DFT results

Calculations on SiH2Cl2 on the Si-terminated RhSi(011) surface (MnP type, axes b < a < c) with a precoverage of 10.1 F per nm² (1.58 nm² of surface per periodic cell) with rev-vdW-DF2 (remark: the surface itself rearranges; the layer rearranges into a lower form than its reference; the layer has a lower arrangement that the search missed; may include a further rebuilding of the surface) yield a r_max(Cl–Si), adsorbate-internal bonds of 2.04 Å and a r_max(Si–H), adsorbate-internal bonds of 1.56 Å.